methylated amorphous SiO2 with 2.8 Si-CH3/nm² and 1.4 OH/nm² (model of SiOCH), phenol adsorbed, simulation cell cross-section 1.45 nm² / transition-state theory on r²SCAN+rVV10 (remark: not checked against measurements; one patch of a glass that a learned potential made; the slab may have a lower form) / Arrhenius E_des for intact molecular desorption at 250 °C: 0.73 eV / base-10 logarithm of the Arrhenius A factor for non-dissociative desorption in s⁻¹ at 250 °C: 17.5 / lg(k_des/s⁻¹), molecular desorption, T = 150 °C: 8.8 / lg(k_des/s⁻¹), molecular desorption, T = 250 °C: 10.5 / lg(k_des/s⁻¹), molecular desorption, T = 350 °C: 11.6 / lg(k_des/s⁻¹), molecular desorption, T = 450 °C: 12.4
bare molybdenum(110), MoOF4 adsorbed on a full inhibitor layer of bis(dimethylamino)dimethylsilane (bound by SiMe2(NMe2)2 → SiC6H17N2* + ½ H2; 2.0 per nm²), less one molecule per cell,, simulation cell cross-section 1.54 nm² / transition-state theory on rev-vdW-DF2//r²SCAN+rVV10 (remark: not checked against measurements; with estimated vibrations) / Arrhenius E_des for intact molecular desorption at 400 °C: 3.77 eV / lg(k_des/s⁻¹), molecular desorption, T = 250 °C: -19.2 / lg(k_des/s⁻¹), molecular desorption, T = 400 °C: -11.0 / lg(k_des/s⁻¹), molecular desorption, T = 550 °C: -5.9
bare ruthenium(0001), (cyclopentadienyl)tris(dimethylamido)hafnium adsorbed on a full inhibitor layer of 1,3-dimethylimidazol-2-ylidene (bound by IMe → C5H7N2* + ½ H2; 3.8 per nm²), less one molecule per cell,, simulation cell cross-section 1.57 nm² / transition-state theory on rev-vdW-DF2//r²SCAN+rVV10 (remark: not checked against measurements; with estimated vibrations) / Arrhenius E_des for intact molecular desorption at 250 °C: 0.84 eV / lg(k_des/s⁻¹), molecular desorption, T = 150 °C: 9.1 / lg(k_des/s⁻¹), molecular desorption, T = 250 °C: 11.0 / lg(k_des/s⁻¹), molecular desorption, T = 350 °C: 12.3
bare TiN(100), bis(ethylbenzene)molybdenum adsorbed on a full inhibitor layer of bis(dimethylamino)dimethylsilane (bound by SiMe2(NMe2)2 → SiC4H12N* + C2H6N*; 1.1 per nm²), 1.78 nm² cell / transition-state theory on optB88-vdW//r²SCAN+rVV10 (remark: not checked against measurements; a structure isn't fully relaxed; with estimated vibrations) / Arrhenius E_des for intact molecular desorption at 250 °C: 0.90 eV / lg(k_des/s⁻¹), molecular desorption, T = 150 °C: 7.7 / lg(k_des/s⁻¹), molecular desorption, T = 250 °C: 9.8 / lg(k_des/s⁻¹), molecular desorption, T = 350 °C: 11.2
bare copper(111), RuO4 adsorbed on a full inhibitor layer of butanethiol (bound by BuSH → C4H9S* + ½ H2; 6.1 per nm²), less one molecule per cell,, simulation cell cross-section 1.48 nm² / transition-state theory on r²SCAN+rVV10 (remark: not checked against measurements; with estimated vibrations) / Arrhenius E_des for intact molecular desorption at 250 °C: 3.23 eV / base-10 logarithm of the Arrhenius A factor for non-dissociative desorption in s⁻¹ at 250 °C: 17.0 / lg(k_des/s⁻¹), molecular desorption, T = 150 °C: -21.4 / lg(k_des/s⁻¹), molecular desorption, T = 250 °C: -14.1 / lg(k_des/s⁻¹), molecular desorption, T = 350 °C: -9.1
β-Si3N4(0001) with mixed OH/NH termination (6.0 and 6.0 groups per nm², respectively), butanethiol adsorbed, simulation cell cross-section 1.50 nm² / transition-state theory on r²SCAN+rVV10 (remark: not checked against measurements; the slab has a lower form) / Arrhenius E_des for intact molecular desorption at 250 °C: 0.51 eV / base-10 logarithm of the Arrhenius A factor for non-dissociative desorption in s⁻¹ at 250 °C: 17.0 / lg(k_des/s⁻¹), molecular desorption, T = 150 °C: 11.0 / lg(k_des/s⁻¹), molecular desorption, T = 250 °C: 12.1 / lg(k_des/s⁻¹), molecular desorption, T = 350 °C: 12.9
non-crystalline Al2O3 with 7.2 surface OH groups per square nanometer, MoOCl4 adsorbed on a full inhibitor layer of aniline (bound by aniline + OH* → C6H6N* + H2O; 4.5 per nm²), simulation cell cross-section 1.11 nm² / transition-state theory on r²SCAN+rVV10 (remark: not checked against measurements; one patch of a glass that a learned potential made; the adsorbed precursor is ionized, so this holds only at about one per cell; the slab has a lower form; with estimated vibrations) / Arrhenius E_des for intact molecular desorption at 400 °C: 0.62 eV / base-10 logarithm of the Arrhenius A factor for non-dissociative desorption in s⁻¹ at 400 °C: 16.3 / lg(k_des/s⁻¹), molecular desorption, T = 250 °C: 10.3 / lg(k_des/s⁻¹), molecular desorption, T = 400 °C: 11.6 / lg(k_des/s⁻¹), molecular desorption, T = 550 °C: 12.5
bare Ta(110), butanethiol adsorbed, 1.23 nm² cell / transition-state theory on rev-vdW-DF2//r²SCAN+rVV10 (remark: this method missed its lab check on desorption) / Arrhenius E_des for intact molecular desorption at 250 °C: 1.69 eV / lg(k_des/s⁻¹), molecular desorption, T = 150 °C: -2.2 / lg(k_des/s⁻¹), molecular desorption, T = 250 °C: 1.7 / lg(k_des/s⁻¹), molecular desorption, T = 350 °C: 4.3 / lg(k_des/s⁻¹), molecular desorption, T = 450 °C: 6.2
amorphous HfO2 with 6.7 OH per nm², dimethylbis(methylcyclopentadienyl)hafnium adsorbed on a full inhibitor layer of (dimethylamino)trimethylsilane (bound by SiMe3(NMe2) + H* → SiC3H9* + C2H7N; 2.5 per nm²), less one molecule per cell,, 1.19 nm² cell / transition-state theory on rev-vdW-DF2//r²SCAN+rVV10 (remark: not checked against measurements; one patch of a glass that a learned potential made; with estimated vibrations) / Arrhenius E_des for intact molecular desorption at 250 °C: 0.78 eV / lg(k_des/s⁻¹), molecular desorption, T = 150 °C: 9.1 / lg(k_des/s⁻¹), molecular desorption, T = 250 °C: 10.9 / lg(k_des/s⁻¹), molecular desorption, T = 350 °C: 12.1
bare tungsten(110), MoCl5 adsorbed on a full inhibitor layer of tris(dimethylamino)(methyl)silane (bound by SiMe(NMe2)3 → SiC5H15N2* + C2H6N*; 1.3 per nm²), simulation cell cross-section 1.48 nm² / transition-state theory on optB88-vdW//r²SCAN+rVV10 (remark: not checked against measurements; the inhibitors move aside, over an unknown barrier; with estimated vibrations) / Arrhenius E_des for intact molecular desorption at 400 °C: 2.72 eV / lg(k_des/s⁻¹), molecular desorption, T = 250 °C: -7.6 / lg(k_des/s⁻¹), molecular desorption, T = 400 °C: -1.7 / lg(k_des/s⁻¹), molecular desorption, T = 550 °C: 2.0
bare (001) face of TiSi2 in the C54 structure (Strukturbericht notation), HfCl4 adsorbed on a full inhibitor layer of trimethoxy(propyl)silane (bound by Si(nPr)(OMe)3 → SiC5H13O2* + CH3O*; 1.3 per nm²), simulation cell cross-section 1.57 nm² / transition-state theory on optB88-vdW//r²SCAN+rVV10 (remark: not checked against measurements; the slab has a lower form; with estimated vibrations) / Arrhenius E_des for intact molecular desorption at 250 °C: 1.29 eV / lg(k_des/s⁻¹), molecular desorption, T = 150 °C: 2.3 / lg(k_des/s⁻¹), molecular desorption, T = 250 °C: 5.2 / lg(k_des/s⁻¹), molecular desorption, T = 350 °C: 7.2
hydroxylated m-ZrO2(-111) with 4.5 × 10¹⁴ bridging OH/cm², tetrakis(dimethylamido)hafnium adsorbed on a full inhibitor layer of aniline (bound by aniline + OH* → C6H6N* + H2O; 2.3 per nm²), simulation cell cross-section 1.33 nm² / transition-state theory on rev-vdW-DF2//r²SCAN+rVV10 (remark: not checked against measurements; it binds more strongly between the inhibitors; rates may be too high at low temperature; with estimated vibrations) / Arrhenius E_des for intact molecular desorption at 250 °C: 0.72 eV / lg(k_des/s⁻¹), molecular desorption, T = 150 °C: 10.5 / lg(k_des/s⁻¹), molecular desorption, T = 250 °C: 12.2